Simulation summary

An O atom (neighbours Ga at 1.88 Å (which has 4 O), Zn at 1.98 Å (4 O), Zn at 2.05 Å (3 O), In at 2.42 Å (5 O); 2.87 Å from the defect) at an O vacancy (charge +1; the missing O was bonded to 1 In and 3 Zn; nearest metals Zn at 1.9 Å, Zn at 2.1 Å, In at 2.1 Å, Zn at 2.5 Å and Ga at 3.3 Å) in amorphous InGaZnO$_{4}$ was studied in HSE06 on r2SCAN geometries (remark: not checked against measurements; a learned potential made the glass; it may ionize in a larger cell; this form is never the stable one in HSE06), where its isotropic component of the ¹⁷O hyperfine tensor equals -150 MHz, its smallest-magnitude principal value of the ¹⁷O hyperfine tensor equals -141 MHz, its ¹⁷O hyperfine principal value (intermediate in magnitude) equals -142 MHz and its largest-magnitude principal component of the oxygen-17 hyperfine interaction equals -167 MHz.